{"compound": "Cl5NaPbRb2", "space_group": "Cmc2_1", "method": "r2SCAN+rVV10", "band centre from the valence band top (filled shells, Cl 3p) [eV]": -1.31}
{"compound": "As2Cs2InRb", "space_group": "Ibam", "method": "r2SCAN+rVV10", "mean Bader basin volume (Cs) [Å³]": 42.7, "mean Bader basin volume (Rb) [Å³]": 28.0, "mean Bader basin volume (In) [Å³]": 22.5, "mean Bader basin volume (As) [Å³]": 44.0}
{"compound": "NiPdTa", "space_group": "Cmcm", "method": "r²SCAN", "resistivity times mean free path along worst axis [×10⁻¹⁶ Ω m²]": 23.9}
{"compound": "BaCa5", "space_group": "P4/mmm", "method": "r²SCAN", "field gradient Vzz (Ba) [×10²¹ V/m²]": -7.21, "field gradient's asymmetry (Ba)": 0.00, "quadrupole coupling size (Ba) [MHz]": 41.1, "highest NQR line (Ba) [MHz]": 20.6}
{"compound": "Si3Y5", "space_group": "I4/mcm", "method": "r²SCAN", "mean Bader charge (Y) [e]": 1.35, "mean Bader charge (Si) [e]": -2.24}
{"compound": "GeNb2O6", "space_group": "R3", "method": "r²SCAN", "gap slope with pressure [meV/GPa]": -46.7, "computed gap slope with log volume [eV]": 2.89, "computed least direct gap slope with log volume [eV]": 2.68, "hydrostatic bulk modulus [GPa]": 61.9}
{"compound": "Ti6AlGe", "space_group": "P-6m2", "method": "r²SCAN", "interband ε2 (3 eV)": 14, "interband ε2 (5 eV)": 8.0}
{"compound": "C15H22O3", "space_group": "P1", "method": "r2SCAN with spin–orbit coupling", "valence spin splitting [meV]": 0.00, "conduction spin splitting [meV]": 0.00}
{"compound": "ordered ZrIrSb0.5As0.5", "space_group": "Pm", "method": "r²SCAN", "mean Bader basin volume (Zr) [Å³]": 14.1, "mean Bader basin volume (Ir) [Å³]": 24.0, "mean Bader basin volume (Sb) [Å³]": 23.5, "mean Bader basin volume (As) [Å³]": 21.3}
{"compound": "Bi12InRh4", "space_group": "Im-3", "method": "r2SCAN+rVV10", "states at Fermi level with spin-orbit coupling [per eV per atom]": 0.40}
{"compound": "AlAuGa", "space_group": "P4_2/mmc", "method": "r²SCAN", "colour CIELAB (L*)": 72, "colour CIELAB (a*)": 3, "colour CIELAB (b*)": -16, "colour CIELAB (C*)": 16}
{"compound": "La12Ni6O25", "space_group": "C222", "method": "r2SCAN+U", "formation energy [eV/atom]": -2.98}
{"compound": "Ti6AlSb2", "space_group": "P-62m", "method": "r²SCAN", "permittivity at 633 nm (ε1)": 1.4, "permittivity at 633 nm (ε2)": 16}
{"compound": "GaScSn", "space_group": "Cmcm", "method": "r²SCAN", "colour CIELAB (L*)": 82, "colour CIELAB (a*)": 1, "colour CIELAB (b*)": 4, "colour CIELAB (C*)": 4}
{"compound": "AsBi3S6", "space_group": "P2_1/m", "method": "r2SCAN+rVV10 shifted to the HSE06 gap", "refractive index at long wavelengths": 3.39, "electronic permittivity": 11.5, "refractive index at 589 nm": 3.98, "birefringence at long wavelengths": 0.424, "birefringence at 589 nm": 0.765, "onset of direct absorption at 1 per μm [eV]": 1.36}
{"compound": "Ca2Mg2Sr", "space_group": "P4/mbm", "method": "r²SCAN", "elastic constant (C11) [GPa]": 33.7, "elastic constant (C12) [GPa]": 16.1, "elastic constant (C13) [GPa]": 17.4, "elastic constant (C33) [GPa]": 26.2, "elastic constant (C44) [GPa]": 15.1, "elastic constant (C66) [GPa]": 12.0}
{"compound": "AgGeYb", "space_group": "P-62m", "method": "r²SCAN", "interband ε2 (3 eV)": 14, "interband ε2 (5 eV)": 7.2}
{"compound": "MnRh6Ti", "space_group": "P4/mmm", "method": "r²SCAN", "bulk modulus [GPa]": 234}
{"compound": "BaNO2Ta", "space_group": "P4mm", "method": "r²SCAN", "electron mass (in the ab plane) [m_e]": 0.37, "electron mass (along c) [m_e]": 5.7}
{"compound": "Ni4Sc3Zr", "space_group": "R-3m", "method": "r²SCAN", "states at the Fermi level [per eV per atom]": 0.68}
{"compound": "La4RuZn", "space_group": "C2/c", "method": "r²SCAN", "resistivity times mean free path along worst axis [×10⁻¹⁶ Ω m²]": 36.6}
{"compound": "InTh8", "space_group": "I4/mmm", "method": "r²SCAN", "nearest neighbours (Th–In) [Å]": 3.50, "nearest neighbours (Th–Th) [Å]": 3.51}
{"compound": "Au2BaSi2", "space_group": "I4/mmm", "method": "r²SCAN", "interband ε2 (3 eV)": 13, "interband ε2 (5 eV)": 5.7}
{"compound": "N4Y3Zr2", "space_group": "P-3m1", "method": "r2SCAN+rVV10", "electrons per atom (filled shells, Y 4d)": 1.8, "band centre from the Fermi level (filled shells, Y 4d) [eV]": -2.69, "electrons per atom (filled shells, Zr 4d)": 2.3, "band centre from the Fermi level (filled shells, Zr 4d) [eV]": -3.93, "electrons per atom (filled shells, N 2p)": 4.1, "band centre from the Fermi level (filled shells, N 2p) [eV]": -4.39}